When La₄PtPTe₂ in P2/m is calculated with r²SCAN+rVV10, the DOS at the Fermi level (SOC included) is 0.65 per eV per atom. When Ti2AgSn in P4/mmm is calculated with DFT-r2SCAN, the DOS at the Fermi level (SOC included) is 0.29 per eV per atom. We ran DFT-r2SCAN on Ca₂Au₂Zn in Immm and found that its DOS at the Fermi level (SOC included) is 0.40 per eV per atom. When MgHfCu₂ in Fm3̄m is calculated with DFT-r2SCAN, the DOS at the Fermi level (SOC included) is 0.42 per eV per atom and the binding energy per atom relative to free atoms (SOC included) is 4.03 eV atom⁻¹. We ran DFT-r2SCAN on HfRh₅In₄ in P4/mmm and found that its DOS at the Fermi level (SOC included) is 0.50 per eV per atom. When Pd₅HgAs in P4/mmm is calculated with DFT-r2SCAN, the DOS at the Fermi level (SOC included) is 0.36 per eV per atom. We ran DFT-r2SCAN on CaCo₂PtSi₂ in Imma and found that its DOS at the Fermi level (SOC included) is 0.17 per eV per atom and its binding energy per atom relative to free atoms (SOC included) is 4.97 eV atom⁻¹. We ran DFT-r2SCAN on Ag₇Au₂Al₂ in C2/m and found that its DOS at the Fermi level (SOC included) is 0.26 per eV per atom. When Hf₃GeN₂ in P6₃/mmc is calculated with DFT-r2SCAN, the DOS at the Fermi level (SOC included) is 0.28 per eV per atom. We ran DFT-r2SCAN on Hf2RuIr in P4/mmm and found that its DOS at the Fermi level (SOC included) is 0.54 per eV per atom and its binding energy per atom relative to free atoms (SOC included) is 7.04 eV atom⁻¹. We ran DFT-r2SCAN on PdPtZn6 in P4/mmm and found that its DOS at the Fermi level (SOC included) is 0.27 per eV per atom. When Ta₂VB₆ in P6/mmm is calculated with DFT-r2SCAN, the DOS at the Fermi level (SOC included) is 0.29 per eV per atom and the binding energy per atom relative to free atoms (SOC included) is 7.02 eV atom⁻¹. We ran r²SCAN+rVV10 on SrAuBi₃ in Pmn2₁ and found that its DOS at the Fermi level (SOC included) is 0.36 per eV per atom. When NiAuSn in Pnma is calculated with DFT-r2SCAN, the DOS at the Fermi level (SOC included) is 0.43 per eV per atom. We ran DFT-r2SCAN on La₇Pt₃ in P6₃mc and found that its DOS at the Fermi level (SOC included) is 1.02 per eV per atom and its binding energy per atom relative to free atoms (SOC included) is 5.07 eV atom⁻¹. When Y₄Fe₃IrSi₄ in P4̄m2 is calculated with DFT-r2SCAN, the DOS at the Fermi level (SOC included) is 0.58 per eV per atom and the binding energy per atom relative to free atoms (SOC included) is 5.26 eV atom⁻¹. When ThPt2 in I4/mmm is calculated with DFT-r2SCAN, the DOS at the Fermi level (SOC included) is 0.31 per eV per atom. When CuAgSn4 in C2/c is calculated with DFT-r2SCAN, the DOS at the Fermi level (SOC included) is 0.38 per eV per atom. When Ca3Pt2Si4 in C2/m is calculated with DFT-r2SCAN, the DOS at the Fermi level (SOC included) is 0.26 per eV per atom and the binding energy per atom relative to free atoms (SOC included) is 4.81 eV atom⁻¹. We ran DFT-r2SCAN on Fe₃Pt₄Cu₂ in C2/m and found that its DOS at the Fermi level (SOC included) is 0.41 per eV per atom and its binding energy per atom relative to free atoms (SOC included) is 4.94 eV atom⁻¹. When Ca₃Mg₂Sb₄ in C2/m is calculated with r²SCAN+rVV10, the DOS at the Fermi level (SOC included) is 0.13 per eV per atom. We ran r²SCAN+rVV10 on Tl2HgSbS4 in C2 and found that its DOS at the Fermi level (SOC included) is 0.31 per eV per atom. When Cu₄AuZn₅ in P4/mmm is calculated with DFT-r2SCAN, the DOS at the Fermi level (SOC included) is 0.24 per eV per atom. We ran DFT-r2SCAN on TiFeSb in Pnma and found that its DOS at the Fermi level (SOC included) is 0.38 per eV per atom. When ZrTiTa2 in F-43m is calculated with DFT-r2SCAN, the DOS at the Fermi level (SOC included) is 1.24 per eV per atom and the binding energy per atom relative to free atoms (SOC included) is 6.21 eV atom⁻¹. When Y2HgI2 in R-3m is calculated with r²SCAN+rVV10, the DOS at the Fermi level (SOC included) is 0.30 per eV per atom. We ran DFT-r2SCAN on VWCo₆ in P6̄m2 and found that its DOS at the Fermi level (SOC included) is 0.28 per eV per atom and its binding energy per atom relative to free atoms (SOC included) is 4.97 eV atom⁻¹. We ran DFT-r2SCAN on EuPtIn₄ in Cmcm and found that its DOS at the Fermi level (SOC included) is 0.47 per eV per atom. We ran DFT-r2SCAN on ScHf₂Zn₃ in P4/mmm and found that its DOS at the Fermi level (SOC included) is 0.63 per eV per atom and its binding energy per atom relative to free atoms (SOC included) is 3.70 eV atom⁻¹. We ran r²SCAN+rVV10 on La₄BiSb₃ in I4/mmm and found that its DOS at the Fermi level (SOC included) is 0.10 per eV per atom. When SrPdAgSb₂ in I4̄m2 is calculated with r²SCAN+rVV10, the DOS at the Fermi level (SOC included) is 0.24 per eV per atom. When WCo2B4 in Immm is calculated with DFT-r2SCAN, the DOS at the Fermi level (SOC included) is 0.23 per eV per atom and the binding energy per atom relative to free atoms (SOC included) is 6.22 eV atom⁻¹.